DFT results

We ran PBE0 on As substituting for Te (site 2 of 3) in WMoSeTe3 (P3m1) (1 in 12) (remark: doubtful) and found that its total spin magnetic moment of the cell is 0.500 Bohr magnetons and its largest on-site spin moment is 0.094 Bohr magnetons.